Simulation summary

SiH3 adsorbed on the Ni/Si-terminated (111) surface of NiSi at an acetylacetonate precoverage of 1.9 nm⁻² (1.54 nm² cell, acac: acetylacetonate) was studied in r2SCAN+rVV10//rev-vdW-DF2 (remark: the same calculation in rev-vdW-DF2 missed its lab check on clean surfaces), where its formation energy (reference species: SiH4(g), H2(g)) equals -0.86 eV.
Al2O3/GaN(0001) interface with a nearby nitrogen vacancy (6.1 Å into the GaN from interface 2, the N face, (000-1), of GaN against Al2O3, at a site bonded to 4 Ga, Fermi level at the VBM of GaN, against N2 molecules) was studied in r2SCAN (remark: one site in one model; not converged with the cell's size; not checked against measurements), where its formation energy (q = +3) equals 1.65 eV.
CNH2 adsorbed on the Ru(10-11) surface was studied in r2SCAN+rVV10//rev-vdW-DF2 (remark: the same calculation in rev-vdW-DF2 missed its lab check), where its formation energy w.r.t. CH4(g) + NH3(g) + H2(g) equals 0.31 eV.
Within DD-PBE0, nitrogen substituting for oxygen in amorphous indium gallium zinc oxide (In:Ga:Zn = 3:1:2) (n-type limit (EF at the CBM), ½N2 and ½O2 reservoirs, O site with pre-defect bonds to In of 2.10, 2.18, 2.21 and 2.27 Å) (remark: a learned potential made the glass; not checked against measurements, and a related check on crystals missed; one site in one model) is found to have a defect formation energy, q = -1 of 3.72 eV.
Within RPBE//rev-vdW-DF2, NH* on Rh(111) at a NH precoverage of 6.0 nm⁻² (surface cell area 1.01 nm²) (remark: the same calculation in rev-vdW-DF2 missed its lab check on clean surfaces) is found to have a formation energy (reference species: NH3(g), H2(g)) of 0.97 eV and a ΔE_ads relative to the clean surface (positive = weaker adsorption) of 0.71 eV.
Within optB88-vdW//rev-vdW-DF2, atomic Co adsorbed on Al/Co-terminated CoAl(110) (remark: the same calculation in rev-vdW-DF2 missed its lab check; the program warned about an electronic state) is found to have an E_f vs. bulk Co of 0.91 eV.
Within r2SCAN+rVV10//rev-vdW-DF2, Ti(C2H4)(CH3)Cl2 adsorbed on the Al-terminated (110) surface of γ-TiAl (remark: the same calculation in rev-vdW-DF2 missed its lab check; the slab's lower magnetic state isn't used) is found to have a formation energy referenced to solid Ti and gas-phase CH4, HCl and H2 of -2.05 eV.
Within HSE06 (relaxed in HSE06), an interstitial N2 molecule in amorphous In-Ga-Zn oxide (In:Ga:Zn = 2:2:1) (void-adjacent site where it sits as molecular N2 in charge state 0, one N bonded to Zn at 2.25 Å and the other to no metal, EF at the CBM, relative to N2 gas) (remark: a learned potential made the glass; not checked against measurements; without dispersion; one site in one model; includes a lasting rearrangement of the glass) is found to have a defect formation energy, q = 0 of 1.12 eV.
Within rev-vdW-DF2, CHNH2 adsorbed on Si-terminated NiSi2(111) (remark: this method missed its lab check) is found to have a formation energy w.r.t. CH4(g) + NH3(g) + H2(g) of 1.48 eV.
Within HISS, fluorine substituting for oxygen in amorphous indium gallium zinc oxide (In:Ga:Zn = 2:1:3) (n-type limit (EF at the CBM), ½F2 and ½O2 reservoirs, O site with pre-defect bonds to In of 2.15, 2.18, 2.22 and 2.28 Å) (remark: a learned potential made the glass; not checked against measurements; one site in one model) is found to have a defect formation energy, q = +1 of -1.09 eV.
Within RPBE//rev-vdW-DF2, SiCl2SiCl3 adsorbed on Si-terminated hexagonal MoSi2(10-11) (remark: the same calculation in rev-vdW-DF2 missed its lab check) is found to have a formation energy w.r.t. HCl(g) + SiH4(g) + H2(g) of -2.92 eV.
Within HISS, an O vacancy near the interface of amorphous Al2O3 on amorphous InGa3Zn2O8 (1.6 Å into the amorphous InGa3Zn2O8 from interface 2, at a site bonded to 1 Ga + 2 Zn, Fermi level at the VBM of amorphous InGa3Zn2O8, against O2 molecules) (remark: one site in one model; not checked against measurements) is found to have a formation energy (q = +1) of 0.80 eV and a formation energy (q = 0) of 3.96 eV.
Within rev-vdW-DF2, Al(N(CH3)2)(CH3) adsorbed on Mo(111) (remark: this method missed its lab check) is found to have a formation energy referenced to solid Al and gas-phase CH4, NH3 and H2 of -0.71 eV.
Co(CH3C(O)CHC(CH2)O)(acac) adsorbed on Si-terminated CoSi2(111) (acac: acetylacetonate) was studied in RPBE//rev-vdW-DF2 (remark: the same calculation in rev-vdW-DF2 missed its lab check), where its formation energy referenced to solid Co and gas-phase CH4, H2O and H2 equals 13.45 eV.
nitrogen substituting for oxygen in amorphous indium gallium zinc oxide (In:Ga:Zn = 1:3:2) (relative to half a molecule each of N2 and O2, electron chemical potential at the CBM, O site originally bonded to Ga at 1.87, 1.87 and 1.88 Å) was studied in HISS (remark: a learned potential made the glass; not checked against measurements, and a related check on crystals missed; a single hole may be bound too weakly; one site in one model), where its defect formation energy, q = 0 equals 4.56 eV.
cyclic CH2CH2CHCHCH adsorbed on Si-terminated Mo5Si3(110) was studied in r2SCAN+rVV10//rev-vdW-DF2 (remark: the same calculation in rev-vdW-DF2 missed its lab check), where its formation energy (reference species: CH4(g), H2(g)) equals 4.69 eV.